KMgCl₃ [P4/mbm, #127] was studied in DFT-r2SCAN, where its bulk elastic modulus equals 36 GPa.
Within DFT-r2SCAN, CaLaAgSn [F4̄3m, #216] is found to have a g(EF) of 0.33 per eV per atom.
Within DFT-r2SCAN, Yb₂AmTaO₆ [P2₁/c, #14] is found to have a local magnetic moment on Yb of -0.30 μB, a local magnetic moment on Am of 5.73 μB and a local magnetic moment on Ta of 0.04 μB.
Within DFT-r2SCAN, Hf2Co2Zn3 [C2/m] is found to have an average volume per atom of 15.1 Å3/atom.
Within DFT-r2SCAN, HfNi9Si2 [P4/mmm] is found to have a plasma energy ħω_p of 2.22 eV, a r.m.s. Fermi speed of 2.27 ×10⁵ m/s, an electrical resistivity times electron MFP of 27.1 ×10⁻¹⁶ Ω m², a ħω_p,min of 2.20 eV, a highest plasma frequency ωp in any direction of 2.23 eV and a product of resistivity and electron mean free path along the most favourable axis of 26.3 ×10⁻¹⁶ Ω m².
Sn₂OF₂ [C2/m, #12] was studied in r2SCAN+rVV10, where its average Bader volume of Sn equals 23.2 Å^3, its average Bader volume of O equals 14.9 Å^3 and its average Bader volume of F equals 14.4 Å^3.
Li2CN2 [I4/mmm] was studied in r2SCAN + spin-orbit coupling, where its hole-band spin splitting equals 0.00 meV, its k-linear spin-splitting coefficient of the valence band equals 0.00 eV Å, its spin-splitting energy ΔE (CB) equals 0.00 meV and its k-linear conduction-band spin-splitting coefficient equals 0.00 eV Å.
Within DFT-r2SCAN, DyNi₄Cd [F4̄3m, #216] is found to have a real part ε1 of the complex permittivity for 633 nm light of -12 and an absorptive part ε2 of the complex permittivity for 633 nm light of 19.
Within DFT-r2SCAN, La₃Zn₄Sn₄ [Immm, #71] is found to have a ρλ figure of merit along the worst transport axis of 32.2 ×10⁻¹⁶ Ω m².
Within DFT-r2SCAN, Zr₃GeAs₂ [Immm, #71] is found to have a real part ε1 of the complex permittivity for 633 nm light of 8.2 and an absorptive part ε2 of the complex permittivity for 633 nm light of 13.
Within DFT-r2SCAN, La₂Y₃Ir₂ [C2/m, #12] is found to have a plasma energy ħω_p of 2.54 eV, a r.m.s. Fermi speed of 2.69 ×10⁵ m/s, an electrical resistivity times electron MFP of 22.2 ×10⁻¹⁶ Ω m², a ħω_p,min of 2.48 eV, a highest plasma frequency ωp in any direction of 2.61 eV and a product of resistivity and electron mean free path along the most favourable axis of 20.8 ×10⁻¹⁶ Ω m².
Within DFT-r2SCAN, CaLa₅ [P4/mmm, #123] is found to have a d ln M/d ln V of 1.81 and an inverse volume compressibility of 21.1 GPa.
Within r2SCAN+U, h-ErMnO₃ (remark: 4f levels left out; 4f moments left out) is found to have a ∂Eg/∂p of 10.4 meV/GPa, a theoretical band-gap deformation potential dE_g/d ln V of -1.78 eV, a theoretical aV (lowest direct gap) of -1.78 eV, a d ln M/d ln V of 0.30 and an inverse volume compressibility of 172 GPa.
Within r2SCAN+U, Ni3Mo2O8(SeO3) [P-1] is found to have a second-order elastic constant C44 of 47.1 GPa, a second-order elastic constant C55 of 54.0 GPa, a second-order elastic constant C66 of 49.8 GPa, a second-order elastic constant C14 of 5.7 GPa, a second-order elastic constant C15 of 7.7 GPa and a second-order elastic constant C16 of -1.8 GPa.
Within DFT-r2SCAN, Ba₂Au₄Sn₃Sb [P4̄m2, #115] is found to have an average Bader volume of Ba of 27.2 Å^3, an average Bader volume of Au of 27.7 Å^3, an average Bader volume of Sn of 24.3 Å^3 and an average Bader volume of Sb of 27.4 Å^3.
Within DFT-r2SCAN, NbCoAs₂ [Pnma, #62] is found to have an average QTAIM charge of Nb of 1.23 e, an average QTAIM charge of Co of 0.08 e and an average QTAIM charge of As of -0.66 e.